Calculations on tetragonal Sc3SiC (space group P4/mbm, tetragonal) with r²SCAN yield an interband contribution to ε2 at 0.5 eV of 1.0, an interband contribution to ε2 at 0.75 eV of 4.1, an interband contribution to ε2 at 1 eV of 9.6, an interband contribution to ε2 at 1.25 eV of 17, an interband contribution to ε2 at 1.5 eV of 20 and an interband contribution to ε2 at 2 eV of 16.